{"formula": "C₂₂H₁₀Cl₄N₂", "sg": "P1̄", "xc": "optB88-vdW", "remark": "doubtful", "directional harmonic mean hole mass ⟨1/mh*⟩⁻¹ [m₀]": 3.737}
{"formula": "SnTi₂Pb₃O₉", "sg": "Cm", "xc": "PBEsol", "directional harmonic mean hole mass ⟨1/mh*⟩⁻¹ [m₀]": 0.605}
{"formula": "IrLiS₂", "sg": "P3̄m1", "xc": "TM", "directional harmonic mean hole mass ⟨1/mh*⟩⁻¹ [m₀]": 0.760}
{"formula": "LuScO₃ (lutetium scandium oxide)", "sg": "R3m", "xc": "LAK", "directional harmonic mean hole mass ⟨1/mh*⟩⁻¹ [m₀]": 0.950}
{"formula": "Pb₂BaTe₃", "sg": "P3̄m1", "xc": "vdW-DF2", "directional harmonic mean hole mass ⟨1/mh*⟩⁻¹ [m₀]": 0.319, "polycrystalline shear modulus in the Voigt-Reuss-Hill approximation [GPa]": 18.52, "aggregate Young's modulus Y (VRH) [GPa]": 46.83, "elastic stiffness c11 [GPa]": 56.24, "elastic stiffness c12 [GPa]": 16.53}
{"formula": "Ta₂NaLiSe₆", "sg": "Amm2", "xc": "r²SCAN", "directional harmonic mean hole mass ⟨1/mh*⟩⁻¹ [m₀]": 0.849}
{"formula": "C₉H₈BrNO₂", "sg": "P1̄", "xc": "rVV10", "directional harmonic mean hole mass ⟨1/mh*⟩⁻¹ [m₀]": 1.494}
{"formula": "C₁₃H₁₁Br₂N₂Sb", "sg": "Cm", "case": "+1% (001) biaxial strain", "xc": "r²SCAN", "remark": "doubtful: the cell may not be fully relaxed", "directional harmonic mean hole mass ⟨1/mh*⟩⁻¹ [m₀]": 6.342}
{"formula": "chalcopyrite magnesium silicon diphosphide", "case": "uniaxial strain ε = -1.5% along [110]", "xc": "MS-B86bl", "directional harmonic mean hole mass ⟨1/mh*⟩⁻¹ [m₀]": 0.398}
{"formula": "Lu₂MgSiSe₆", "sg": "R3̄", "xc": "r²SCAN", "directional harmonic mean hole mass ⟨1/mh*⟩⁻¹ [m₀]": 0.264}
{"formula": "HfMg₂O₄", "sg": "C2/m", "xc": "r²SCAN", "directional harmonic mean hole mass ⟨1/mh*⟩⁻¹ [m₀]": 0.925, "median optical transition energy [eV]": 10.24}
{"formula": "IrPTe", "sg": "P2₁/c", "xc": "r²SCAN", "directional harmonic mean hole mass ⟨1/mh*⟩⁻¹ [m₀]": 0.344, "polycrystalline shear modulus in the Voigt-Reuss-Hill approximation [GPa]": 97.89, "aggregate Young's modulus Y (VRH) [GPa]": 242.5, "Poisson's ratio from the Hill-averaged bulk and shear moduli": 0.239, "polycrystalline P-wave velocity [km/s]": 5.329}
{"formula": "K2SI3Br3", "sg": "Fmm2", "case": "+2.4% biaxial strain in the (001) plane, other dimensions held", "xc": "rMS-RPBEl", "remark": "doubtful", "directional harmonic mean hole mass ⟨1/mh*⟩⁻¹ [m₀]": 0.955}
{"formula": "GaB₂N₂As", "sg": "Fmm2", "case": "lattice parameters set to AlB₂N₂As values", "xc": "LAK", "remark": "doubtful", "directional harmonic mean hole mass ⟨1/mh*⟩⁻¹ [m₀]": 0.897}
{"formula": "CdCoC4N4Se4", "sg": "I-4", "xc": "PBEsol", "remark": "doubtful", "directional harmonic mean hole mass ⟨1/mh*⟩⁻¹ [m₀]": 2.589}
{"formula": "PdBaS₂", "sg": "Cmcm", "case": "-2% (001) biaxial strain", "xc": "PBEsol", "remark": "doubtful", "directional harmonic mean hole mass ⟨1/mh*⟩⁻¹ [m₀]": 1.062}